At the r2SCAN+rVV10 level, the band of the O-H stretch of OH bonded to Hf (the highest in wavenumber of 3 such; one mode per cell) at the reacting site before the step Hf-O-H* + GaMe3 → Hf-O-GaMe2* + CH4 (earlier: HfCl4 binds at O-H and loses Cl as HCl, then H2O replaces the grafted group's Cl with OH, releasing HCl (three times)) on (101) surface of α-cristobalite SiO₂ with 4.9 Q³ silanols/nm² (simulation cell of 1.6 nm²) shows a mean length of the stretching bonds of 0.954 Å and a Cartesian force constant between the bond's two atoms (along the bond) of 53.3 eV/Å². At the r2SCAN+rVV10 level, the band of the N-H stretch of hydrogen-bonded NH2 bonded to Si (the higher in wavenumber of 2 such; one mode per cell) at the reacting site after the step N-HfCl(NH2)2* + NH3 → N-Hf(NH2)3* + HCl (earlier: HfCl4 binds at N-H and loses Cl as HCl, then NH3 replaces the grafted group's Cl with NH2, releasing HCl (twice)) on β-Si3N4(0001) with 6.0 NH2 and 6.0 NH per nm² (1.5 nm² cell) (remark: the product may have lower forms) shows a mean length of the stretching bonds of 1.023 Å, a Cartesian force constant between the bond's two atoms (along the bond) of 37.4 eV/Å² and a hydrogen-bond length from H to N of 2.16 Å.